freestanding (011)-oriented monoclinic ZrO2 (P21/c) thin film with a thickness of 8 cation layers, each surface carrying 3 added HCl per 38 Å² | r²SCAN+rVV10 (remark: not checked against measurements) | surface stress f along the 5.13 Å cell axis (f > 0 for tension): -2.76 N/m | surface stress in the in-plane direction orthogonal to the 5.13 Å edge of the surface cell (positive values tensile): -0.22 N/m | magnitude of the shear component of the surface stress along the 5.13 Å axis: 1.34 N/m